amorphous Ga-Zn-O with Ga:Zn = 1:1, Ga atom (bonded to 4 O; to 5 O without the defect; 3.94 Å from the defect) at an O vacancy holding one H (charge +1; as H on metal; the missing O was bonded to 1 Ga and 3 Zn; nearest metals Zn at 2.0 Å, Zn at 2.0 Å, Ga at 2.1 Å, Zn at 2.1 Å and Ga at 3.2 Å) by HSE06 on r2SCAN geometries (remark: such values missed their lab check; a learned potential made the glass) → quadrupole coupling C_Q of ⁷¹Ga 33.5 MHz